Calculations on the Fe-Pt-Ni compound Fe4Pt4Ni (I4/mmm) (at 16 GPa) with PBEsol yield a density of states within about 0.2 eV of the Fermi level of 1.053 states/eV per atom, a spin polarisation near the Fermi level of -30.85 % and a largest spin moment on one atom of 2.724 μB.

With TM, we obtain for the Ti-Fe-Ir compound TiFe4Ir (F-43m) (AFM ↑↑↓↓) a density of states within about 0.2 eV of the Fermi level of 1.227 states/eV per atom, a largest spin moment on one atom of 1.646 μB and an energy relative to the parallel start of 161.4 meV per Fe atom.

With rev-vdW-DF2, we obtain for GaBiS (gallium bismuth sulfide) (C2/m) a density of states within about 0.2 eV of the Fermi level of 0.047 states/eV per atom.

With PBEsol, we obtain for the Au-Ni-In compound Au3Ni4In2 (C2/m) (biaxially strained by +2% in the (001) plane) a density of states within about 0.2 eV of the Fermi level of 0.611 states/eV per atom, an energy relative to the unstrained cell of 8.877 meV/atom and a mean in-plane stress, positive in tension of 4.588 GPa.

With revTPSS, we obtain for Fe3Ir (P63/mmc) (+1.5% biaxial strain in the (0001) plane) a density of states within about 0.2 eV of the Fermi level of 1.262 states/eV per atom.

Calculations on Lu4PdPtN4 (lutetium palladium platinum nitride) (Cmmm) with PBEsol yield a density of states within about 0.2 eV of the Fermi level of 0.116 states/eV per atom.

Calculations on Sc4CoCu3 (P4/mmm) (-3.6% biaxial strain in the (001) plane) with PBEsol yield a density of states within about 0.2 eV of the Fermi level of 0.734 states/eV per atom, a spin polarisation near the Fermi level of 1.16 %, a magnetocrystalline anisotropy (positive for an easy axis) of 0.000 meV/atom, a magnetocrystalline anisotropy per volume (positive for an easy axis) of 0.003 MJ/m³, an orbital moment of the most magnetic element of 0.022 μB and a mean in-plane stress, positive in tension of -4.847 GPa.

With r2SCAN, we obtain for Ni5S (C2/m) (remark: doubtful: the cells may be in different spin or electronic states, so their differences needn't come from the stated change) a density of states within about 0.2 eV of the Fermi level of 1.097 states/eV per atom.

With PBEsol, we obtain for Mo2Ga2C (molybdenum gallium carbide) (P6_3/mmc) (+0.8% axial strain in the [0001] direction) a density of states within about 0.2 eV of the Fermi level of 0.394 states/eV per atom, an energy relative to the unstrained cell of 0.932 meV/atom and a uniaxial stress, positive in tension of 2.241 GPa.

With HSEsol, we obtain for TaVAu4Ni2 (C222) a density of states within about 0.2 eV of the Fermi level of 0.301 states/eV per atom, a spin polarisation near the Fermi level of 0.75 % and a largest spin moment on one atom of 2.275 μB.

Calculations on LiRu3C (lithium ruthenium carbide) (Pm-3m) with AM05 yield a density of states within about 0.2 eV of the Fermi level of 1.263 states/eV per atom.

With PBEsol, we obtain for Co3PdNi2 (P2/m) a density of states within about 0.2 eV of the Fermi level of 1.142 states/eV per atom, a spin polarisation near the Fermi level of -74.22 %, a shear modulus (Hill average) of 110.9 GPa, a Young's modulus (Hill average) of 285.8 GPa, a largest spin moment on one atom of 1.784 μB and a Poisson's ratio (Hill average) of 0.289.

Calculations on the Pd-Au-Ga compound PdAu3Ga6 (P3m1) (at 8 GPa) with PBEsol yield a density of states within about 0.2 eV of the Fermi level of 0.287 states/eV per atom.

With HSE06, we obtain for the W-Al compound WAl8 (I4/mmm) (biaxially strained by -1% in the (001) plane) a density of states within about 0.2 eV of the Fermi level of 0.425 states/eV per atom, an energy relative to the unstrained cell of 2.119 meV/atom and a mean in-plane stress, positive in tension of -2.223 GPa.

Calculations on the Cu-Zn-In compound Cu5Zn4In (P4/mmm) with rev-vdW-DF2 yield a density of states within about 0.2 eV of the Fermi level of 0.227 states/eV per atom.

Calculations on RuGe (Pnma) with PBEsol yield a density of states within about 0.2 eV of the Fermi level of 0.787 states/eV per atom, a shear modulus (Hill average) of 83.26 GPa, a Young's modulus (Hill average) of 220.6 GPa, an energy relative to the P213 structure of 67.81 meV/atom, a Poisson's ratio (Hill average) of 0.325 and a longitudinal speed of sound in a polycrystal of 5.674 km/s.